Calculated properties

Formula	Space group	Method	Theoretical minimum direct band gap [eV]
Cd3S2Te	Fdd2, no. 43	HSE06	1.627